Simulation summary

* anatase TiO2 (I41/amd), +3% shear strain between [100] and [001]: PBEsol average nearest-neighbor distance 1.928 angstrom, minimum first-shell distance around Ti 1.926 angstrom, first-shell Ti bond distance (max.) 1.986 angstrom
* In4P2AsSb (P-4m2), +1.5% biaxial strain in the (001) plane, other dimensions held: PBEsol average nearest-neighbor distance 2.637 angstrom, minimum first-shell distance around As 2.660 angstrom, first-shell As bond distance (max.) 2.660 angstrom
* In4PO4I (C2/m), +3% uniaxial strain along [100], other dimensions held: r2SCAN average nearest-neighbor distance 2.280 angstrom, minimum first-shell distance around P 2.689 angstrom, first-shell P bond distance (max.) 2.689 angstrom
* Pb2TiSnO6 (Amm2), +6.75% shear strain between [001] and [010]: PBE average nearest-neighbor distance 2.048 angstrom, minimum first-shell distance around Ti 1.779 angstrom, first-shell Ti bond distance (max.) 2.036 angstrom